- fluorinated α-phase Al2O3(0001) with 15.3 F per square nanometre, reaction Al* + 3 F* + 2 PEt3(g) → Al vacancy + AlF3(PEt3)2(g) at a top Al atom (originally bonded to 3 O and 3 F), 1.37 nm² slab cell: RPBE//r²SCAN+rVV10 (remark: not checked against measurements) overall reaction energy per atom removed 0.90 eV
- Ru (space group Fm-3m), under uniaxial compression along [100], all other stress components relaxed: r²SCAN (remark: run without spin, though a magnetic state lies lower at the highest stress; past the first instability in r2SCAN) true compressive stress at 10% compression 40.4 GPa, true compressive stress at 12% compression 46.4 GPa, true compressive stress at 14% compression 48.6 GPa, true compressive stress at 14.5% compression 48.9 GPa, true compressive stress at 15% compression 48.7 GPa, true compressive stress at 15.5% compression 48.0 GPa
- hydroxylated monoclinic ZrO2(-111), with 4.5 bridging OH per nm², Cl atom (in BCl2; bonded to B, and to Zr of the surface; one of 2 alike) of the adsorbed product of the step O-H* + BCl3 → O-BCl2* + HCl, coverage 0.75 per nm²: HSE06 ΔSCF on r²SCAN+rVV10 geometries (remark: not checked against measurements; the product may have lower forms) ΔBE(Cl 2p3/2) vs. Cl bonded to B in BCl3(g) -3.23 eV
- non-crystalline In-Zn oxide of metal composition In:Zn = 1:2, Zn atom (bonded to 4 O and 1 H; to 5 O without the defect; 1.91 Å from the defect) at an O vacancy holding two H (charge +2; as one H on metal and a hydroxyl; the missing O was bonded to 2 In and 2 Zn; nearest metals In at 2.1 Å, Zn at 2.1 Å, Zn at 2.4 Å, In at 2.8 Å and Zn at 3.0 Å): HSE06 on r²SCAN geometries (remark: such values missed their lab check; a learned potential made the glass) electric quadrupole interaction constant C_Q(⁶⁷Zn) 9.0 MHz
- wurtzite GaN (space group P63mc), O on N's site next to interstitial H, net spin 1 μB at charge +1 and 0 μB at charge 0, in a metastable form at charge 0: HISS (remark: one charge is never the lowest (negative U); the pair isn't bound at some charges; such values missed their lab check) Franck–Condon shift dFC in charge state +1, from the geometry of charge state 0 1.09 eV, dimensionless Huang–Rhys coupling constant S for the defect relaxing in charge state +1 from its charge 0 geometry 25, effective harmonic phonon energy of the q = +1 potential energy curve in the +1/0 configuration coordinate diagram 40 meV, Franck–Condon shift dFC in charge state 0, from the geometry of charge state +1 0.84 eV, dimensionless Huang–Rhys coupling constant S for the defect relaxing in charge state 0 from its charge +1 geometry 22, effective harmonic phonon energy of the q = 0 potential energy curve in the +1/0 configuration coordinate diagram 34 meV
- Hf-substituted anatase TiO2 (I41/amd) ([Hf] = 4.6×10²⁰ cm⁻³, 1.56% of Ti sites), periodic dopants in the neutral charge state, lattice vectors of the r2SCAN-relaxed undoped host, spin-orbit effects omitted: LAK on r²SCAN geometries (remark: not checked against measurements) number of itinerant carriers in the host bands per dopant 0.00
- wurtzite-phase Ga0.67Sc0.33N(0001) layer between two tungsten (110) contacts held at the same potential, 8 cation planes, ordered alloy with the minority cation along zigzag chains, strained bcc W electrodes (film lattice), single ferroelectric domain: LDA on r²SCAN+rVV10 geometries (remark: the same calculation in HSE06 missed its lab check; an interface reacted) electron Schottky barrier height with polarization pointing away from the interface 0.96 eV, electron SBH at the interface on the head side of the polarization vector 1.57 eV, hole SBH at the interface on the tail side of the polarization vector 2.12 eV, p-type SBH (polarization into the interface) 1.51 eV
- 4H-SiC (space group P63mc), As on Si's site next to vanadium (V, which isn't a vacancy) on Si's site, 4H polytype, charge +1, spin 1/2, on the hexagonal site of Si and the quasi-cubic site of Si, about Cs symmetry, nucleus: V with 4 C at 1.94 to 2.02 Å, part of the defect and with the most spin: DD-PBE0 on HSE06 geometries N↑ − N↓ in the atom's Voronoi cell 0.973 electrons
- Bi at the coincidence boundary between Mo (110) and TiN (001), 0.84 nm² of interface per solute atom, surface cell ratio 12:10, relative rotation 26.2°, residual TiN strain -1.9% / -4.1%: RPBE (remark: not checked against measurements; an idealized interface, with no sites tried inside the TiN) minimum segregation energy over all sites, relative to a substitutional site in bulk Mo (negative if bound) -1.23 eV
- C interstitial near the nitrided SiO2/4H-SiC interface on the polar (0001) and (000-1) faces, 5.4 Å into the 4H-SiC from interface 2, the C face, (000-1), of 4H-SiC against nitrided SiO2, bonded to 1 C + 2 Si at charge +2, bonded to 4 Si at charge -2: HSE (remark: one site in one model; the defect moves or rebonds away from this site; its depth differs with its charge; this method missed its lab check) effective U for charge state -1 0.27 eV
- Cl-terminated Si0.5Ge0.5(100)-(2×1) (one Cl per dimer atom), F atom (bonded to Si of the surface) of reacted XeF2 (split into Xe (with no bond to the surface), F (on Ge and Si) and F (on Si)), 0.82 nm⁻² coverage: PBEsol ΔSCF on r²SCAN+rVV10 geometries (remark: not checked against measurements; one random arrangement of the alloy; other products may be lower) ΔBE(F 1s) vs. F bonded to Xe in XeF2(g) -0.82 eV
- amorphous In-Ga-Zn oxide (In:Ga:Zn = 1:4:1), O atom (bonded to 1 In and 2 Ga; 3.29 Å from the defect) at an O vacancy (charge 0; the missing O was bonded to 1 Ga and 2 Zn; nearest metals Zn at 1.5 Å, Ga at 1.7 Å, Zn at 1.9 Å, Ga at 3.2 Å and In at 3.6 Å): r²SCAN (remark: not checked against measurements; a learned potential made the glass; includes a lasting rearrangement of the glass; with the core hole its sign may differ) initial-state O 1s core-level shift (CLS) from the mean O binding energy in the defect-free film 0.53 eV, initial-state O 1s core-level shift (CLS) from the same atom's binding energy in the pristine structure -0.07 eV
- the first transition state in the aqueous cleavage of the Ga-N bond of Ga(OH)2(H2O)-NHGa(OH)2(H2O) (a cluster model of GaN) by F⁻, 3 further explicit waters, etchant at 1 mol/L, a path on which the metal first binds the new group; at this point: Ga-F forms: B3LYP-D4/C-PCM imaginary frequency magnitude 100 cm^-1
- A-type La2O3, zinc incorporated on the lanthanum sublattice, charge +1, spin 1, about Cs symmetry, nucleus: Zn with 4 O at 2.00 to 2.09 Å, part of the defect, 3.34 Å from the atom with the most spin: PBEsol on HSE06 geometries (remark: a lower, rearranged state exists; the isotropic part lacks core polarization) isotropic hyperfine coupling constant of ⁶⁷Zn -2.38 MHz, ⁶⁷Zn dipolar hyperfine coupling T (A∥ = a_iso + 2T) 0.02 MHz
- Ar at the Σ19 (116)[1-10] symmetric tilt grain boundary in bcc Mo, substituting for Mo 1.9 Å from the boundary plane, one solute atom per 0.61 nm²: r²SCAN (remark: this method missed its lab check) segregation energy ΔE_seg from a bulk Mo substitutional site (negative if bound) -2.36 eV
- a Ga dangling bond (backed by three N) with Si in place of the Ga near the interface of Si3N4 on the polar faces of Al0.25Ga0.75N, 0.6 Å into the Al0.25Ga0.75N from interface 1, the metal face, (0001), of Al0.25Ga0.75N against Si3N4: HSE (remark: one site in one model; the defect moves or rebonds away from this site; a hybrid's energy for a metal is a doubtful reference; not checked against measurements) passivation reaction energy (negative if exothermic) exchanging atoms with Si and α-Ga (Fermi level at mid-gap of Al0.25Ga0.75N) -0.51 eV
- beta-Ga2O3 (space group C2/m), carbon–vacancy defect pair (C_O–V_O), first O site 3-coordinate by Ga, mean 1.91 Å, second O site 4-coordinate by Ga, mean 2.01 Å, spin-only moments 1 μB (charge -1) and 0 μB (charge -2), charge -2 in a higher-lying local minimum: HISS (remark: one charge is never the lowest (negative U)) mass-weighted structural difference ΔQ = (Σ mi ΔR_i²)^½ between charge states -1 and -2 3.22 amu^½ Å, max. atomic displacement, -1/-2 0.32 Å
- Cu at the Σ5 (310)[001] symmetric tilt grain boundary in bcc Ta, one solute atom per 1.04 nm²: r²SCAN (remark: only its sign was checked against measurements; the host has moments that may be an artifact; the cut leaves faces that lie above the crystal's plain ones) change in ideal work of separation per segregant atom, Rice-Wang thermodynamic model, segregant at its most favourable site on either fracture surface (negative if embrittling) -0.51 eV, Δ(2γ_int), solute at its most stable site on either fracture surface -0.08 J/m²
- reaction WCl5(gas) + 9/2 SiH3CH3(gas) ⟶ WSi2(solid) + 5/2 SiCl2(gas) + 27/4 H2(gas) + 9/2 CH3(gas): CCSD(T) with measured sublimation enthalpies and rev-vdW-DF2's formation energy of the solid reaction enthalpy ΔH at T = 298 K 7.66 eV
- non-crystalline Ga-Zn oxide of metal composition Ga:Zn = 1:2, Zn atom (bonded to 4 O; 3.82 Å from the defect) at an O vacancy holding two H (charge 0; as two H on metals; the missing O was bonded to 1 Ga and 3 Zn; nearest metals Zn at 2.0 Å, Ga at 2.2 Å, Zn at 2.3 Å, Zn at 2.3 Å and Ga at 3.3 Å): HSE06 on r²SCAN geometries (remark: such values missed their lab check; a learned potential made the glass) electric quadrupole interaction constant C_Q(⁶⁷Zn) -17.4 MHz
- reaction Rh(cod)(Cp)* → Rh(cyclo[CCHCHCHCH])(cod)* + H* on Rh(211) precovered with 7.3 CO per nm², 1.78 nm² cell, cod: 1,5-cyclooctadiene: rev-vdW-DF2 (remark: this method missed its lab check on clean surfaces' barriers; an adsorbate's ring lies on the surface, and has nearly left its metal) ETS − EIS, with the adsorbed reactant as initial state 1.05 eV
- defect complex of an oxygen vacancy and an added hydrogen atom near the a-HfO2/a-SiO2 heterointerface, in the amorphous HfO2, 2.0 Å away from interface 1: TASK (remark: one site in one model; a metastable level in HSE06; the passivant doesn't stay bonded at the defect; a nearby site is lower; a lower state of another sort isn't counted; includes a wider rearrangement of the stack; the same calculation in HSE06 missed its lab check) (+3/+2) charge transition level above the VBM of amorphous HfO2 3.63 eV
- chlorine-modified reconstructed m-HfO2(001), with O replaced by 2 Cl (2.8 per 100 Å²), recoil ejection of HfCl from the surface, simulated at 0 K in a 1.06 nm² cell, one trajectory: HfCl (3 Hf-O and 1 Hf-Cl bonds to the surface, Hf 2.27 Å below the highest atom) kicked as a whole along the outward normal with 12.06 eV, the departing fragment being the kicked atoms plus any ligands held on them, less any that have broken away: r²SCAN molecular dynamics (remark: may be off, as the trajectory didn't conserve energy well) drag-back force on the escaping fragment at 16.26 fs 5.47 eV/Å, drag-back force on the escaping fragment at 33.76 fs 7.19 eV/Å, drag-back force on the escaping fragment at 57.76 fs 5.41 eV/Å, drag-back force on the escaping fragment at 88.69 fs 3.53 eV/Å, drag-back force on the escaping fragment at 136.01 fs -1.48 eV/Å, drag-back force on the escaping fragment at 178.01 fs 2.39 eV/Å
- reaction Ta((CH3)3CN)(N(CH3)2)(NH)* + H* → Ta((CH3)3CN)(NH)* + HN(CH3)2* on N-terminated ε-TaN(10-11): harmonic transition-state theory on r²SCAN+rVV10//rev-vdW-DF2 (remark: the same calculation in rev-vdW-DF2 missed its lab check on barriers; the saddle is only one stage's, and another may be higher; DFT didn't follow the whole path) log10 of the site-normalized forward rate constant in s⁻¹ at unit coverages, 200 °C -15.2, log10 of the site-normalized forward rate constant in s⁻¹ at unit coverages, 300 °C -10.2, log10 of the site-normalized forward rate constant in s⁻¹ at unit coverages, 400 °C -6.7, log10 of the reverse rate constant in s⁻¹ at 300 °C, per site at unit coverages 2.2
- reactant complex (RC) for the insertion reaction WBr5 + GeH2 → W(GeH2Br)Br4 in the gas phase, spin doublet: PBE0-D3(BJ)//ωB97X-D3(BJ) (remark: not checked against measurements; strong spin-orbit coupling is left out) enthalpy at 298 K with respect to the infinitely separated reactants -136.4 kJ/mol
- vacant oxygen site near the boundary between the Al2O3 overlayer and indium-terminated InP(001), 0.1 Å into the amorphous Al2O3 from interface 1, the upper cation-terminated (001) face of InP against Al2O3, total charge 0, reaction: the O vacancy + H2 → 2 H on its cations: r²SCAN+rVV10 (remark: one path at one site in one model; not checked against measurements) formation energy of the initial state from the neutral site and gas-phase H2 0.63 eV, transition-state energy relative to the isolated neutral site and gas-phase H2 1.54 eV
- α-cristobalite SiO2(101) with 4.9 Q³ silanols/nm², Co atom (in CoHS; bonded to S, and to 2 O of the surface) of the adsorbed product of the step O-Co(C5H5)* + H2S → O-Co(SH)* + CpH (earlier: CoCp2 binds at O-H and loses Cp as CpH), 0.61 nm⁻² coverage: PBEsol ΔSCF on r²SCAN+rVV10 geometries (remark: its lab check passed, but had no case like this; its calibration, in a metal, may not carry over; the product may have lower forms; less sure, as electrons probably drifted into a level that the hole pulls down; about the mean of a spin-split line; functionals disagree widely; less sure for a transition metal in a compound) Co 2p3/2 binding energy (referenced to the vacuum level of the adsorbate-free surface, calibrated to one measured line) 786.32 eV
- Si-O bond scission in Si(CH3)2(OH)-OSiH3 (low-k SiCOH cluster model) by aqueous F⁻ in the presence of NH4⁺, 3 extra explicit H2O, [preassociated etchant] = 1 M, associative mechanism: ωB97M-V/C-PCM//B3LYP-D4 (remark: this method missed its lab check; the change with temperature is unreliable) common logarithm of the transition-state theory (TST) rate per bond per second with 1 molar pre-associated etchant at 80 °C 0.7
- amorphous SiBCN with 8% H (modelled as Si28B24N54C8H10), reaction B-C + CH3OH → B-OCH3 + H-C of one molecule with one B-C bond, at one 1.6 Å bond picked as typical, with the attacked B bonded to 2 N and 1 C, and the leaving C to 2 B and 2 Si at angles of 92°, 118° and 121° to the bond: transition-state theory on r²SCAN+rVV10 (remark: not checked against measurements; the glass is a bond-switching model; other bonds change too; this glass's gap and easiest reactions may be those of defects; may be several orders of magnitude too high; no tunnelling or back reaction) lg r at 25 °C (reaction frequency r per bond in s⁻¹, gas uptake equilibrated at 1 bar) -44.4
- Pt(111), with a quarter layer of O in fcc hollows (2×2), etch step *Pt + *OH + HCl(g) → *Pt-Cl + H2O(g) (HCl turning OH into H2O; once the site has reacted with 1 HCl), 1.07 nm² cell: RPBE//r²SCAN+rVV10 (remark: not checked against measurements; its electronic state is in doubt; no saddle was found; the barrier from the intact adsorbed state is unknown) overall barrier including desorption (largest rise from any state to a later one) 0.13 eV
- ClO⁻ oxidation of the silicon–hydrogen bond of SiH3-H in aqueous medium, microsolvated by 3 additional H2O, c(etchant) = 1 mol/L, oxidation in multiple steps: LC-ωPBE-D3(BJ)/SMD//B3LYP-D4 (remark: this method missed its lab check; only the oxidant's O transfer was searched, and its Cl transfer may be much faster) activation free energy at 25 °C (largest rise from the reactants or any earlier minimum) 119.0 kJ/mol, log10 of the pseudo-first-order Eyring rate constant per bond in s⁻¹ at 25 °C and 1 mol/L etchant -8.1
- an extra Au atom in hydrogenated amorphous silicon nitride (SiN:H) with 20% H, mean over cells' lowest sites: r²SCAN+rVV10 on r²SCAN geometries (remark: not checked against measurements; the glass is a bond-switching model; the guest binds to a flaw of the glass in some cells) trap level Et − Ev (1-/1+) 2.02 eV